crystal, space group, system, functional, result
Si, -, "nitrogen–tin defect pair (N(Si)–Sn(Si)), charge -1, Cs but nearly C3v symmetry", PBEsol at r2SCAN's lattice, "average N–Si bond length (3 bonds of the defect N, 64-site supercell, single k-point) 1.850 Å"
4H-SiC, P63mc, "N on C's site next to a vacancy of Si, 4H polytype, charge -3, Cs symmetry", RPBE at r2SCAN's lattice, mean separation of the defect's nitrogen atom from 3 neighbouring silicon atoms 1.770 Å